| crystal | case | functional | remark | result |
|---|---|---|---|---|
| Si0.5Ge0.5(100)(2×1) with two H per dimer (one on each atom) | etch step (*Si)SiH3 + H(g) → *Si• + SiH4(g) (H• breaking the last Si-Si back bond; once the site has reacted with 2 H2), at a site with one Si that starts bonded to H at 1.48, H at 1.49, H at 1.49 and Si at 2.35 Å, whose 2.35 Å bond breaks, 1.22 nm² cell | r²SCAN+rVV10 | its k-points omit Γ, so the gap may be too wide; one random arrangement of the alloy | E_HOMO (slab, before reaction, vs. vacuum) -5.10 eV; position of the slab's lowest empty level prior to reaction, with the vacuum level set to zero -3.30 eV |
| clean α-Al2O3(0001) surface | band of the antisymmetric C-H stretch of CH3 bonded to Si (the lower in wavenumber of 2 such; 2 modes per cell) at the reacting site after the step SiMe3(NMe2) → SiMe3* + NMe2*, cell covering 1.4 square nanometres | DFT (PBEsol) | the product may have lower forms | mean bond distance of the stretching bonds 1.104 angstrom |
| gas-phase dissociation PH2(OSiMe3) → PH2 + OSiMe3 | - | CCSD(T)//ωB97X-D3(BJ) | not checked against measurements | bond dissociation energy D_0 3.99 eV |
| α-cristobalite SiO2 cut along the (101) plane and hydroxylated to 4.9 Q³ Si–OH groups per nm² | etch step (*O)SiF3 + NH3(g) → *OH + SiF3(NH2)(g) (NH3 breaking the last Si-O back bond; once the site has reacted with 2 HF), computational cell spanning 1.63 nm² in the surface plane | HSE06-D3(BJ)//r²SCAN+rVV10 | - | vacuum-aligned lowest unoccupied level of the product slab, free of gaseous products -1.28 eV |
| bare NiAl(110) | surface Al atom (bonded to 6 Ni and 2 Al, and to C and Al of the adsorbate; 0.3 Å above the adsorbate-free surface's top heavy atom) beside intact adsorbed AlEt3, coverage 1.08 per nm² | r²SCAN ΔSCF on r²SCAN+rVV10 geometries | its lab check passed, but had no case like this | aluminum 2p3/2 core-electron binding energy shift (ΔCEBE) from the same level in the substrate 0.19 eV; initial-state Al 2p3/2 chemical shift referenced to the substrate signal 0.27 eV; screening component of the substrate-referenced aluminum 2p3/2 binding-energy shift -0.08 eV |
| reaction Cu(C2H5)* → Cu* + C2H5* on Al-terminated θ-CuAl2(001) | - | optB88-vdW//rev-vdW-DF2 | this method puts whole depositions too far uphill; the surface itself rearranges | reaction energy relative to isolated adsorbed species, without coadsorbate interactions -0.23 eV |
| AlN(10-10), with one NH2 on each top Al and one H on each top N | band of the Al-N stretch of NH2 bonded to Al and Mo (mixed with the rock of NH2 bonded to Al and Mo; wag of NH2 bonded to Al; one mode per cell) at the reacting site after the step N-H* + MoO2Cl2 → N-MoO2Cl* + HCl, 0.9 nm² cell | rev-vdW-DF2 | not checked against measurements; the product may have lower forms | IR intensity per cell from the dynamic dipole normal to the surface 1.2 km/mol |
| isolated neutral F–Ni atom pair | lowest electronic state found, relative to the separated-atom limit | scalar-relativistic CCSD(T) | not checked against measurements | V(r = 0.4 Å) 967.0 eV; V(r = 0.45 Å) 670.3 eV; V(r = 0.5 Å) 474.7 eV; V(r = 0.6 Å) 254.0 eV; V(r = 0.7 Å) 145.3 eV; V(r = 0.8 Å) 86.38 eV |
| 4H-silicon carbide | B interstitial (B_{i}), 4H phase, 1 × 10^20 cm^-3 of defects with charge +3, ignoring phonon scattering by free carriers | HSE06 (partly with r²SCAN force constants) + T-matrix and Boltzmann transport | the same calculation in r2SCAN missed its lab check on dopants that give free carriers; the defect's scattering is probably a little low; from a small supercell, whose images affect the defect strongly | ⟨τ_ph-def⁻¹⟩ at 2 THz (IFC perturbation only) 0.013 ns⁻¹; ⟨τ_ph-def⁻¹⟩ at 3 THz (IFC perturbation only) 0.091 ns⁻¹; ⟨τ_ph-def⁻¹⟩ at 4 THz (IFC perturbation only) 0.40 ns⁻¹; ⟨τ_ph-def⁻¹⟩ at 6 THz (IFC perturbation only) 4.1 ns⁻¹; ⟨τ_ph-def⁻¹⟩ at 8 THz (IFC perturbation only) 43 ns⁻¹; ⟨τ_ph-def⁻¹⟩ at 12 THz (IFC perturbation only) 140 ns⁻¹ |
| 2-ML-thick W film grown pseudomorphically on Ta(110) | - | DFT (PBEsol) | the added element's arrangement is assumed | work function 4.71 eV |
| amorphous In-Ga-Zn oxide (In:Ga:Zn = 4:1:1) | O atom (bonded to 3 In and 1 Ga; 2.90 Å from the defect) at interstitial H (charge -1; as H on metal; nearest metals In at 1.9 Å, In at 2.2 Å, In at 2.5 Å, In at 2.6 Å and Zn at 3.2 Å) | HSE06 on r²SCAN geometries | such values missed their lab check; a learned potential made the glass; usually not the lowest form at this charge; includes a lasting rearrangement of the glass | oxygen-17 quadrupolar coupling C_Q -3.22 MHz |
| amorphous phase of In-Ga-Zn-O with 2:3:1 cation stoichiometry | Ga atom (neighbours O at 1.83, 1.83, 1.88 and 1.89 Å; nearest metal Zn at 2.79 Å; 4.19 Å from the defect) at an O vacancy (charge +1; the missing O was bonded to 2 In and 1 Ga; nearest metals Ga at 1.6 Å, In at 2.5 Å, In at 2.6 Å, Zn at 2.9 Å and Ga at 2.9 Å) | HSE06 on r²SCAN geometries | not checked against measurements; a learned potential made the glass; this method's Ga and In couplings were 30 to 70% too small in two measured radicals; the isotropic part lacks core polarization; this form is never the stable one in HSE06 | a_iso for ⁶⁹Ga 112 MHz; gallium-69 principal hyperfine value of least magnitude 107 MHz; ⁶⁹Ga hyperfine tensor eigenvalue of second-largest magnitude 108 MHz; largest-magnitude principal component of the gallium-69 hyperfine interaction 120 MHz |